Calculated properties

| Compound | Space group | Functional | Magnetic moment [μB per atom] |
|---|---|---|---|
| Ba4Ge2Te3 | F-43m, no. 216 | r²SCAN+rVV10 | 0.0 |